At the BEEF-vdW on rev-vdW-DF2 geometries level, an ordered monolayer of the sulfonic acid C8H18O3S (R-SO3H → RSO3* + ½ H2, R = octyl) on pristine Ta(110) (3.72 molecules/nm², 2 per cell) (remark: not checked against measurements) shows a monolayer formation energy per molecule from the uncoated substrate and the vapor (negative values favorable) of -2.73 eV and a work function Φ of the uncoated substrate of 5.01 eV.
According to DFT (PBEsol), manganese cluster (n = 2) on a bare MgO(100) substrate (putative global minimum, unreacted with the surface) (remark: the same calculation in r2SCAN+rVV10 missed its lab check) has a −E_form per atom of the adsorbed cluster, relative to isolated adatoms (positive = stable) of 0.40 eV, a detachment energy of one atom to an isolated adatom of 0.79 eV and an Eb = (E_slab + n E_atom − E_cluster/slab)/n of 1.45 eV.
At the RPBE on rescaled rev-vdW-DF2 geometries level, inward diffusive transport of H at the mixed Al–Rh termination of RhAl(110) (adsorbed hydrogen at 10.6 atoms per nm² (8 per cell), only the most loosely bound atom below the surface, moving from its most favorable site at most 2.15 Å deep to the most favorable one between 2.15 and 4.3 Å deep) (remark: not checked against measurements; not the effective barrier, as the route passes a lower minimum that would trap the atom) shows an ETS − EIS without zero-point energy of 0.46 eV.
At the PBEsol on HSE06 geometries level, a pair made of an iron atom occupying a gallium lattice site and a lithium atom occupying a gallium lattice site in β-Ga2O3 (charge -1, spin 2, on the Ga site with 4 O at a mean 1.84 Å and the Ga site with 6 O at a mean 2.00 Å, about C1 symmetry, nucleus: Fe with 6 O at 1.70 to 2.12 Å, part of the defect and with the most spin) (remark: transition-metal guests' couplings missed their lab check; the orbital term is left out, and may be large) shows an isotropic ⁵⁷Fe hyperfine coupling constant A_iso of -14.8 MHz and an anisotropic ⁵⁷Fe hyperfine coupling constant b (A∥ = a + 2b) of -4.57 MHz.
At the r2SCAN+rVV10 level, Ca:HfO2 in the antipolar Pbca phase, 6.25 cation% Ca, with compensating V_O on 3.12% of O sites (lattice-matched to the polar phase's (001) plane under +2% biaxial strain, own minimum-energy orientation, cation disorder from a single Hf30Ca2O62 SQS) (remark: not checked against measurements) shows an energy relative to the polar orthorhombic Pca2_1 film of -36.7 meV per formula unit.
At the RPBE//rev-vdW-DF2 level, atomic phosphorus adsorbed as a layer on Al-terminated NiAl(100) (1.0 nm² surface supercell) (remark: not checked against measurements; at best metastable in rev-vdW-DF2) shows an average formation energy per adsorbed species at 16.1 per square nanometre, relative to PH3 and H2 in the gas phase of -0.12 eV.
According to DD-RSH-CAM, Zr on Cd's site in Mg3CdTe4 (P-43m) (an ordered alloy) (remark: spin-orbit coupling matters here, and is left out; less sure for a partly filled d or f shell) has a (+1/+2) defect level above the top of the valence band of 1.20 eV, a (+1/+2) defect level below the bottom of the conduction band of 2.15 eV, a (0/+1) defect level above the top of the valence band of 2.18 eV and a donor ionization energy (0/+1) of 1.18 eV.
At the RPBE on rescaled rev-vdW-DF2 geometries level, subsurface interstitial N under the Si-terminated NbSi2(10-12) surface (1.0 N atoms/nm², most stable site 2.15 to 4.3 Å deep) (remark: the same calculation in rev-vdW-DF2 missed its lab check on pure metals) shows a formation energy of absorbed N from gas-phase NH3 with 3/2 H2(g) as by-product (negative means exothermic) of 2.56 eV and an energy relative to adsorbed N of 2.55 eV.
At the LAK on r2SCAN geometries level, an O atom (bonded to 3 Ga; 3.62 Å from the defect) at an O vacancy holding one H (charge +1; as H on metal; the missing O was bonded to 1 In, 2 Ga and 1 Zn; nearest metals Ga at 2.0 Å, Zn at 2.1 Å, In at 2.3 Å, Ga at 2.4 Å and Ga at 3.4 Å) in amorphous In-Ga-Zn oxide (In:Ga:Zn = 2:3:1) (remark: such values missed their lab check; a learned potential made the glass; includes a lasting rearrangement of the glass) shows an electric quadrupole coupling constant C_Q of the O-17 nucleus of 4.71 MHz.
At the ωB97M-V without VV10//ωB97X-D3(BJ) level, gaseous Cu(nacnac)(PF3) (name: (N,N'-dimethyl-2,4-pentanediiminato)(trifluorophosphine)copper) (remark: not checked against measurements) shows an isotropic static electronic polarizability of 23.8 Å^3.
At the transition-state theory on r2SCAN+rVV10 level, the reaction Al-O + NH3 → Al-NH2 + H-O of one molecule with one Al-O bond in a-Al3O3N (at one 1.78 Å bond picked for a low transition state and for a low product, with the attacked Al bonded to 4 O and 1 N, and the leaving O to 3 Al at angles of 131° and 134° to the bond) (remark: not checked against measurements; a learned potential made the glass; other bonds change too; may be several orders of magnitude too high; the search is unsure in glasses with a metal; the attacked bond doesn't fully break; no tunnelling or back reaction) shows a decadic logarithm of the rate in s⁻¹, normalised per bond, with the dissolved molecules in equilibrium with 1 bar of gas at 25 °C of -14.7.
According to r2SCAN+rVV10, the band of the bend of OH bonded to Si (mixed with the Si-O stretch of OH bonded to Si; motion of the slab's own bonds; 2 modes per cell) at the reacting site before the step O-H* + SiMe2(NMe2)2 → O-SiMe2(NMe2)* + HNMe2 on (101) surface of α-cristobalite SiO2 with 4.9 Q³ silanols/nm² (1.6 nm² supercell) (remark: such values missed their lab check in r2SCAN+rVV10) has an intensity-weighted ⟨ν̃_harm⟩ of 982 1/cm.